First-principles data

| compound | symmetry | case | lab value | functional | remark | result |
|---|---|---|---|---|---|---|
| VMoC | P3m1, No. 156 | - | - | PBEsol | - | Debye temperature from elastic constants 657.8 K |
| IrCu | P4/mmm, No. 123 | - | - | PBE | - | Debye temperature from elastic constants 301.4 K |
| BeZn3Te4 | P-43m | - | - | PBEsol | - | transverse acoustic velocity v_T in polycrystalline form 2.205 km/s; Debye temperature from elastic constants 245.7 K |
| CsCl-type LaCd | - | under an applied pressure of 2 GPa | - | PBEsol | without LO-TO splitting | highest optical phonon frequency at Γ 112 cm^-1 |
| ZnSiN2 | R-3m, No. 166 | (0001)-plane biaxial strain: -0.8% | - | PBEsol | - | lattice parameter a 2.796 Å; unit-cell parameter c 14.93 Å; ρ_calc 5.989 g/cm^3; mean nearest-neighbor separation 1.976 Å; minimum first-shell coordination distance d_min of Si 1.905 Å; longest center-to-vertex distance in the Si coordination polyhedron 1.905 Å |
| Cu3Au-type PtCu3 | - | under an applied pressure of 3 GPa | - | PBEsol | - | longitudinal wave velocity of the polycrystalline aggregate 4.769 km/s; transverse acoustic velocity v_T in polycrystalline form 2.233 km/s; Debye temperature from elastic constants 325.4 K |
| MgZnSe2 | R-3m, No. 166 | - | - | PBEsol | - | minimum optical phonon frequency ω_min at the Γ point (imaginary modes negative) 56.35 cm^-1 |
| otavite (CdCO3) | - | - | - | MS2 | - | electron band mass 0.56 m_0 |
| antiperovskite Sc3InN | Pm-3m | - | - | r2SCAN | - | resistivity ρ at 300 K 21.5 uOhm cm |
| B1 NbC | - | ε_[110] = +2.4%, uniaxial | unstrained NbC (Fm-3m): zone-centre TO phonon = 17 THz (zone-centre optical mode, TO and LO not distinguished) | PBEsol | without LO-TO splitting | highest optical phonon frequency at Γ 549 cm^-1 |
| D022 TaAl3 | - | - | resistivity = 141.9 μΩ cm | PBEsol | doubtful | phonon-induced electrical resistivity parallel to the basal plane at 300 K 24.32 uOhm cm; c-axis resistivity due to electron-phonon scattering at 300 K 22.45 uOhm cm; dimensionless electron–phonon coupling λ_el-ph 0.121; mean free path l_e of conduction electrons at 300 K 30.07 nm |
| ZrWAlC | P-6m2, No. 187 | - | - | r2SCAN | - | resistivity ρ at 300 K 82.6 uOhm cm |